{"formula": "Li2Ga3SbO8", "sg": "R-3m, #166", "xc": "DFT (r2SCAN)", "5p orbital population per Sb atom (occupied states)": 1.1, "barycentre of the filled part of the Sb 5p band referenced to the valence band edge Ev [eV]": -4.14, "2p orbital population per O atom (occupied states)": 5.0, "barycentre of the filled part of the O 2p band referenced to the valence band edge Ev [eV]": -2.06}
{"formula": "Pt9InGa2", "sg": "P4/mmm, #123", "xc": "DFT (r2SCAN)", "4s orbital population per Ga atom (occupied states)": 1.3, "gallium 4s band centre (filled states only, Fermi level at zero) [eV]": -6.69, "4p orbital population per Ga atom (occupied states)": 2.1, "gallium 4p band centre (filled states only, Fermi level at zero) [eV]": -4.94}
{"formula": "ScPdCuIn", "sg": "F-43m, #216", "xc": "DFT (r2SCAN)", "3d orbital population per Sc atom (occupied states)": 1.8, "scandium 3d band centre (filled states only, Fermi level at zero) [eV]": -2.26, "4d orbital population per Pd atom (occupied states)": 9.3, "palladium 4d band centre (filled states only, Fermi level at zero) [eV]": -3.43, "3d orbital population per Cu atom (occupied states)": 9.7, "copper 3d band centre (filled states only, Fermi level at zero) [eV]": -3.22}
{"formula": "Ni7Si2P5", "sg": "Pbcn, #60", "xc": "DFT (r2SCAN)", "3d orbital population per Ni atom (occupied states)": 8.8, "nickel 3d band centre (filled states only, Fermi level at zero) [eV]": -2.96, "3p orbital population per Si atom (occupied states)": 2.8, "silicon 3p band centre (filled states only, Fermi level at zero) [eV]": -4.22, "3p orbital population per P atom (occupied states)": 3.7, "phosphorus 3p band centre (filled states only, Fermi level at zero) [eV]": -5.05}
{"formula": "Ca2Rh3CuGe4", "sg": "P-4m2, #115", "xc": "DFT (r2SCAN)", "4p orbital population per Ge atom (occupied states)": 3.0, "germanium 4p band centre (filled states only, Fermi level at zero) [eV]": -3.46}
{"formula": "C10H8Br2CdN2", "sg": "Pban, #50", "xc": "r²SCAN+rVV10", "2p orbital population per C atom (occupied states)": 2.8, "barycentre of the filled part of the C 2p band referenced to the valence band edge Ev [eV]": -5.08, "4p orbital population per Br atom (occupied states)": 5.7, "barycentre of the filled part of the Br 4p band referenced to the valence band edge Ev [eV]": -1.12}
{"formula": "LiLa2MoO6", "sg": "P21/c", "xc": "r²SCAN+U", "5d orbital population per La atom (occupied states)": 1.1, "barycentre of the filled part of the La 5d band referenced to the valence band edge Ev [eV]": -4.04, "4f orbital population per La atom (occupied states)": 0.2, "barycentre of the filled part of the La 4f band referenced to the valence band edge Ev [eV]": -3.04, "4d orbital population per Mo atom (occupied states)": 3.4, "barycentre of the filled part of the Mo 4d band referenced to the valence band edge Ev [eV]": -4.89}
{"formula": "CaMg8Pd4", "sg": "I4/mmm, #139", "xc": "DFT (r2SCAN)", "4d orbital population per Pd atom (occupied states)": 9.6, "palladium 4d band centre (filled states only, Fermi level at zero) [eV]": -3.17}
{"formula": "BaSrCuGe3", "sg": "Fmmm", "xc": "DFT (r2SCAN)", "5p orbital population per Ba atom (occupied states)": 6.0, "barium 5p band centre (filled states only, Fermi level at zero) [eV]": -13.48, "3d orbital population per Cu atom (occupied states)": 9.8, "copper 3d band centre (filled states only, Fermi level at zero) [eV]": -3.13, "4s orbital population per Ge atom (occupied states)": 1.5, "germanium 4s band centre (filled states only, Fermi level at zero) [eV]": -8.51}
{"formula": "LuNiGe3", "sg": "Cmmm, #65", "xc": "DFT (r2SCAN)", "5d orbital population per Lu atom (occupied states)": 2.3, "lutetium 5d band centre (filled states only, Fermi level at zero) [eV]": -3.28, "4f orbital population per Lu atom (occupied states)": 14, "lutetium 4f band centre (filled states only, Fermi level at zero) [eV]": -5.43, "3d orbital population per Ni atom (occupied states)": 8.9, "nickel 3d band centre (filled states only, Fermi level at zero) [eV]": -2.77}
{"formula": "Cs2Pd3ScF12", "sg": "R-3m", "xc": "DFT (r2SCAN)", "2p orbital population per F atom (occupied states)": 5.6, "fluorine 2p band centre (filled states only, Fermi level at zero) [eV]": -4.46}
{"formula": "InSnSe3", "sg": "P-31m", "xc": "r²SCAN+rVV10", "5s orbital population per In atom (occupied states)": 1.0, "barycentre of the filled part of the In 5s band referenced to the valence band edge Ev [eV]": -5.68, "5p orbital population per In atom (occupied states)": 1.6, "5s orbital population per Sn atom (occupied states)": 1.3, "barycentre of the filled part of the Sn 5s band referenced to the valence band edge Ev [eV]": -7.74, "5p orbital population per Sn atom (occupied states)": 2.2}
{"formula": "C4H12N2O13Si6", "sg": "C2/c, #15", "xc": "r²SCAN+rVV10", "2p orbital population per C atom (occupied states)": 2.9, "barycentre of the filled part of the C 2p band referenced to the valence band edge Ev [eV]": -4.87, "2p orbital population per O atom (occupied states)": 5.2, "barycentre of the filled part of the O 2p band referenced to the valence band edge Ev [eV]": -3.27}
{"formula": "Y3Ga2Si3", "sg": "Cmcm, #63", "xc": "DFT (r2SCAN)", "3p orbital population per Si atom (occupied states)": 2.9, "silicon 3p band centre (filled states only, Fermi level at zero) [eV]": -3.55}
{"formula": "WMnAs2", "sg": "Pmn2_1, #31", "xc": "DFT (r2SCAN)", "4p orbital population per As atom (occupied states)": 3.6, "arsenic 4p band centre (filled states only, Fermi level at zero) [eV]": -4.37}
{"formula": "Hg2(CN2)Cl2", "sg": "P2_1/c, #14", "xc": "DFT (r2SCAN)", "3p orbital population per Cl atom (occupied states)": 5.7, "barycentre of the filled part of the Cl 3p band referenced to the valence band edge Ev [eV]": -1.85}
{"formula": "Tl4Y3NpSe8", "sg": "R-3m, #166", "xc": "r²SCAN+rVV10", "6s orbital population per Tl atom (occupied states)": 1.9, "barycentre of the filled part of the Tl 6s band referenced to the valence band edge Ev [eV]": -5.07, "6p orbital population per Tl atom (occupied states)": 0.9, "4d orbital population per Y atom (occupied states)": 1.8, "6d orbital population per Np atom (occupied states)": 2.0, "5f orbital population per Np atom (occupied states)": 4.2}
{"formula": "Rb5InPb8", "sg": "R-3m", "xc": "DFT (r2SCAN)", "6s orbital population per Pb atom (occupied states)": 1.7, "barycentre of the filled part of the Pb 6s band referenced to the valence band edge Ev [eV]": -8.26, "6p orbital population per Pb atom (occupied states)": 2.6, "barycentre of the filled part of the Pb 6p band referenced to the valence band edge Ev [eV]": -1.89}
{"formula": "RbPrCr2O8", "sg": "P-3m1", "xc": "DFT (r2SCAN)", "4p orbital population per Rb atom (occupied states)": 6.0, "barycentre of the filled part of the Rb 4p band referenced to the valence band edge Ev [eV]": -8.01, "5d orbital population per Pr atom (occupied states)": 1.1, "barycentre of the filled part of the Pr 5d band referenced to the valence band edge Ev [eV]": -2.58, "3d orbital population per Cr atom (occupied states)": 3.9, "barycentre of the filled part of the Cr 3d band referenced to the valence band edge Ev [eV]": -3.37}
{"formula": "KYb(SO4)2", "sg": "P-1", "xc": "DFT (r2SCAN)", "3p orbital population per S atom (occupied states)": 1.2, "barycentre of the filled part of the S 3p band referenced to the valence band edge Ev [eV]": -6.27, "2p orbital population per O atom (occupied states)": 4.9, "barycentre of the filled part of the O 2p band referenced to the valence band edge Ev [eV]": -2.90}
{"formula": "cuprous oxide", "sg": "P2_1/m, #11", "xc": "DFT (r2SCAN)", "3d orbital population per Cu atom (occupied states)": 9.6, "copper 3d band centre (filled states only, Fermi level at zero) [eV]": -2.53, "2p orbital population per O atom (occupied states)": 5.2, "oxygen 2p band centre (filled states only, Fermi level at zero) [eV]": -5.96}
{"formula": "Ta5GaSn2", "sg": "I4/mcm, #140", "xc": "DFT (r2SCAN)", "5s orbital population per Sn atom (occupied states)": 1.2, "tin 5s band centre (filled states only, Fermi level at zero) [eV]": -8.76, "5p orbital population per Sn atom (occupied states)": 2.9, "tin 5p band centre (filled states only, Fermi level at zero) [eV]": -3.79}
{"formula": "chalcopyrite-type CuPN2", "xc": "DFT (r2SCAN)", "3d orbital population per Cu atom (occupied states)": 9.8, "barycentre of the filled part of the Cu 3d band referenced to the valence band edge Ev [eV]": -1.24, "3p orbital population per P atom (occupied states)": 1.4, "barycentre of the filled part of the P 3p band referenced to the valence band edge Ev [eV]": -8.58, "2p orbital population per N atom (occupied states)": 4.2, "barycentre of the filled part of the N 2p band referenced to the valence band edge Ev [eV]": -5.89}
{"formula": "La2Mg3Cu2", "sg": "C2/m", "xc": "DFT (r2SCAN)", "5d orbital population per La atom (occupied states)": 2.8, "lanthanum 5d band centre (filled states only, Fermi level at zero) [eV]": -1.66, "4f orbital population per La atom (occupied states)": 0.1, "lanthanum 4f band centre (filled states only, Fermi level at zero) [eV]": -1.43, "3d orbital population per Cu atom (occupied states)": 9.7, "copper 3d band centre (filled states only, Fermi level at zero) [eV]": -3.21}
{"formula": "PbLuCuSeS2", "sg": "Cmcm, #63", "xc": "DFT (r2SCAN)", "6s orbital population per Pb atom (occupied states)": 2.0, "barycentre of the filled part of the Pb 6s band referenced to the valence band edge Ev [eV]": -7.70, "6p orbital population per Pb atom (occupied states)": 1.4, "5d orbital population per Lu atom (occupied states)": 2.0, "4f orbital population per Lu atom (occupied states)": 14, "barycentre of the filled part of the Lu 4f band referenced to the valence band edge Ev [eV]": -4.74}
{"formula": "Cd2(C4O4)(OH)2", "sg": "Pbca, #61", "xc": "r²SCAN+rVV10", "2p orbital population per O atom (occupied states)": 4.9, "barycentre of the filled part of the O 2p band referenced to the valence band edge Ev [eV]": -4.29}
{"formula": "alpha-sodium aluminum hexahydride", "xc": "DFT (r2SCAN)", "3p orbital population per Al atom (occupied states)": 2.2, "barycentre of the filled part of the Al 3p band referenced to the valence band edge Ev [eV]": -2.74, "1s orbital population per H atom (occupied states)": 1.4, "barycentre of the filled part of the H 1s band referenced to the valence band edge Ev [eV]": -1.95}
{"formula": "Cr2MnRu", "sg": "P4mm, #99", "xc": "DFT (r2SCAN)", "3d orbital population per Cr atom (occupied states)": 5.0, "chromium 3d band centre (filled states only, Fermi level at zero) [eV]": -2.58, "3d orbital population per Mn atom (occupied states)": 5.5, "manganese 3d band centre (filled states only, Fermi level at zero) [eV]": -3.02, "4d orbital population per Ru atom (occupied states)": 7.4, "ruthenium 4d band centre (filled states only, Fermi level at zero) [eV]": -2.80}
{"formula": "RbAgCdSe2", "sg": "Cmme, #67", "xc": "r²SCAN+rVV10", "4p orbital population per Se atom (occupied states)": 5.1, "barycentre of the filled part of the Se 4p band referenced to the valence band edge Ev [eV]": -1.95}
{"formula": "K2RuBr4Cl2", "sg": "C2/m", "xc": "r²SCAN+rVV10", "3p orbital population per K atom (occupied states)": 6.0, "barycentre of the filled part of the K 3p band referenced to the valence band edge Ev [eV]": -12.79, "4d orbital population per Ru atom (occupied states)": 6.4, "barycentre of the filled part of the Ru 4d band referenced to the valence band edge Ev [eV]": -3.27, "4p orbital population per Br atom (occupied states)": 5.4, "barycentre of the filled part of the Br 4p band referenced to the valence band edge Ev [eV]": -2.21}
{"formula": "SrMo2Ge2C", "sg": "P4/mmm, #123", "xc": "DFT (r2SCAN)", "4d orbital population per Mo atom (occupied states)": 5.3, "molybdenum 4d band centre (filled states only, Fermi level at zero) [eV]": -2.89, "4s orbital population per Ge atom (occupied states)": 1.4, "germanium 4s band centre (filled states only, Fermi level at zero) [eV]": -9.20, "4p orbital population per Ge atom (occupied states)": 3.0, "germanium 4p band centre (filled states only, Fermi level at zero) [eV]": -3.15}
{"formula": "LaScMgSn2", "sg": "I-4m2", "xc": "DFT (r2SCAN)", "5d orbital population per La atom (occupied states)": 2.1, "lanthanum 5d band centre (filled states only, Fermi level at zero) [eV]": -1.87, "4f orbital population per La atom (occupied states)": 0.1, "lanthanum 4f band centre (filled states only, Fermi level at zero) [eV]": -1.27, "3d orbital population per Sc atom (occupied states)": 1.9, "scandium 3d band centre (filled states only, Fermi level at zero) [eV]": -1.42}